r²SCAN+rVV10 predicts that monoclinic PbCr₂S₄ (P2/m) has a net magnetization of 0.9 μ_B/atom.
r²SCAN+rVV10 predicts that Y8Ru4N3 (P4mm) (remark: the magnetic order is undecided) has a net magnetization of 0.1 μ_B/atom.
PBEsol predicts that monoclinic PdOsP₂Se₂ (P2₁) has a net magnetization of 0.0 μ_B/atom.
r²SCAN+rVV10 predicts that monoclinic RhSi₃SbAs₂ (Cm) has a net magnetization of 0.0 μ_B/atom.
r²SCAN+rVV10 predicts that KPF6 (R-3) has a net magnetization of 0.0 μ_B/atom.
r²SCAN+rVV10 gives Na2ZrS3 (C2/m) a net magnetization of 0.0 μ_B/atom.
r2SCAN gives cubic Hf₆TlBi (Fm-3m) a net magnetization of 0.0 μ_B/atom.
r²SCAN+rVV10 gives hexagonal Ti₂AlB₂ (P6₃/mmc) a net magnetization of 0.0 μ_B/atom.
r2SCAN predicts that tetragonal FeCoSi₄ (P4/mmm) has a net magnetization of 0.1 μ_B/atom.
r2SCAN gives tetragonal Ti₂Si₂SbTe (P4mm) a net magnetization of 0.0 μ_B/atom.
r2SCAN predicts that NbMoB3 (Cmcm) has a net magnetization of 0.0 μ_B/atom.
r²SCAN+rVV10 predicts that triclinic Zn₂PoO₃F₂ (P-1) has a net magnetization of 0.0 μ_B/atom.
r2SCAN predicts that orthorhombic CsGaO₂ (Imma) has a net magnetization of 0.0 μ_B/atom.
r2SCAN gives tetragonal SrRh₂Si₂ (I4/mmm) a net magnetization of 0.0 μ_B/atom.
r2SCAN gives FeSi4P4 (P1) a net magnetization of 0.0 μ_B/atom.
r2SCAN predicts that tetragonal NaLi₃SiO₄ (P4₂/m) has a net magnetization of 0.0 μ_B/atom.
r2SCAN gives hexagonal NaBaP (P-62m) a net magnetization of 0.0 μ_B/atom.
r²SCAN+rVV10 gives cubic Cs₃Ga₃As₄O₁₂ (P-43m) a net magnetization of 0.0 μ_B/atom.
r2SCAN predicts that rhombohedral potassium thiogallate (R-3m) has a net magnetization of 0.0 μ_B/atom.
r2SCAN gives rhombohedral BaSn(PO₄)₂ (R-3) a net magnetization of 0.0 μ_B/atom.
r²SCAN+rVV10 predicts that Tl2LaTe3 (P-3m1) has a net magnetization of 0.0 μ_B/atom.
r²SCAN+rVV10 predicts that orthorhombic Ga₂Se₂S (Imm2) has a net magnetization of 0.0 μ_B/atom.
r2SCAN predicts that tetragonal CsLaSe₆ (P4/nbm) has a net magnetization of 0.0 μ_B/atom.
PBEsol predicts that cubic IrBeSi (F-43m) has a net magnetization of 0.0 μ_B/atom.